Within PBE, ordered Sn₀.₅Si₀.₅O₂ (P2₁, No. 4) (+1.6% biaxial strain in the (100) plane, other dimensions held) is found to have an average nearest-neighbor distance ⟨dNN⟩ of 1.745 angstrom, a shortest center-to-vertex distance in the Si coordination polyhedron of 1.630 angstrom and a longest Si bond length in the first coordination shell of 1.641 angstrom.

Within PBE, Al₃As₂P (Imm2, No. 44) (-1% uniaxial strain along [100]) is found to have an energy difference ΔE with respect to the unstrained lattice of 0.821 meV/atom and a tension-positive uniaxial stress of -1.138 GPa.

LuO₈Ta₂Y (P2, No. 3) (+2.4% biaxial strain in the (010) plane, other dimensions held) was studied in HSE06@PBE, where its computed band gap equals 6.0 eV.

Within GFN1-xTB (tight binding), ordered Sn₀.₅Ge₀.₅ (R3̄m, No. 166) is found to have a volume of 29 Å³/atom.